RPBE ΔSCF on r²SCAN+rVV10 geometries run on bare Ta(110), C atom (in C2H5Al; bonded to 2 H and Al, and to 3 Ta of the surface) of reacted AlMe3 (split into C2H5Al (on Ta), H (on Ta) and CH3 (on Ta)), coverage 0.81 per nm² (remark: its lab check passed, but had no case like this; other products may be lower) finished: BE(C 1s) relative to the Fermi edge with single-line experimental calibration = 283.51 eV
DD-PBE0 on HSE06 geometries run on monoclinic ZrO2, complex of a Nb-for-Zr substitution and a native O interstitial (Nb_Zr–O_i), charge -2, spin 1/2, about C1 symmetry, nucleus: O with 2 Zr at 2.05 to 2.08 Å and 1 Nb at 2.14 Å, 2.14 Å from the atom with the most spin finished: isotropic hyperfine interaction with the oxygen-17 nucleus = 0.55 MHz, ¹⁷O dipolar hyperfine coupling T (A∥ = a_iso + 2T) = -2.48 MHz, ¹⁷O quadrupole coupling constant = 2.49 MHz, local spin population from Voronoi analysis = 0.015 electrons
DFT (r2SCAN) run on calcium and silicon co-doped Al0.67Sc0.33N, rocksalt phase, at 2.08% and 2.08% of the cation sites, respectively, stress-free, one quasi-random Al30Sc16SiCaN48 cell (remark: the same calculation in HSE06 missed its lab check) finished: calculated E_g (counting any defect levels) = 1.60 eV
RPBE on r²SCAN geometries run on Ti2AlC (P63/mmc), V migration by the vacancy mechanism, starting from V on Al's site and a vacancy of Al, whose lowest pair has V moved to Ti's site (remark: not checked against measurements; an upper bound; activation energies built on it missed their lab check) finished: migration barrier within the (001) plane = 1.08 eV, peak energy of the highest impurity–vacancy exchange step, measured from the most strongly bound impurity–vacancy pair = 0.90 eV
r²SCAN on r²SCAN+rVV10 geometries run on Mn-substituted 2H-WS2 (P63/mmc, 4.17% of W replaced, N_Mn = 7.7×10²⁰ cm⁻³), bulk layered crystal, periodic array of neutral dopants, at the undoped r2SCAN+rVV10 lattice, site symmetry mm2, no spin-orbit coupling (remark: not checked against measurements; another form is close in energy, and other methods may prefer it; the valence band edge is ill-defined) finished: calculated band-centre energy of the second-lowest majority-spin gap-state band, referenced to the VBM = 0.74 eV, calculated second-lowest majority-spin gap impurity band minimum relative to the VBM = 0.47 eV, calculated top of the second-lowest in-gap impurity band (majority spin) vs. VBM = 1.04 eV, filling of the second-lowest majority-spin dopant-induced band in the gap = 0.0 %, second-lowest majority-spin in-gap impurity-band weight on Mn = 37 %, projected weight on the manganese dopant's neighbours of the second-lowest majority-spin impurity band in the band gap = 25 %
DFT (r2SCAN) run on InGaZnO4 (R3m) with [Ta_Zn] = 7.7×10²⁰ cm⁻³ (6.25% of all Zn sites), crystal with Ga and Zn in separate layers, periodic array of neutral dopants, at the undoped r2SCAN lattice, site symmetry m, no spin-orbit coupling (remark: not checked against measurements) finished: rigid-band Fermi level above the CBM of the pristine host at the same electron density = 1.729 eV, rigid-band density of states at the Fermi level of the undoped host at the same electron concentration = 2.7e+21 per eV per cm³
DFT (r2SCAN) run on GaN, Na interstitial defect (Na_i), charge +1 finished: 4th to 6th shortest Na–Ga interatomic distance = 2.57 Å, radial spring constant between sodium and the 4th to 6th closest gallium atoms = 3.6 eV/Å²
hybrid DFT (HSE06) run on hexagonal La2O3 (P-3m1), Ge on La's site next to N on O's site, charge +1, spin 1/2, on the O site with 4 La at a mean 2.39 Å, about C1 symmetry, nucleus: O with 5 La at 2.41 to 2.90 Å and 1 N at 2.75 Å, 2.75 Å from the atom with the most spin (remark: this charge is never the stable one) finished: isotropic hyperfine interaction with the oxygen-17 nucleus = -25.7 MHz, ¹⁷O dipolar hyperfine coupling T (A∥ = a_iso + 2T) = -18.5 MHz, ¹⁷O quadrupole coupling constant = 0.89 MHz, EFG asymmetry (V_xx − V_yy)/V_zz = 0.82, local spin population from Voronoi analysis = 0.110 electrons, N_s↑ − N_s↓ in the atom's PAW sphere = 0.004 electrons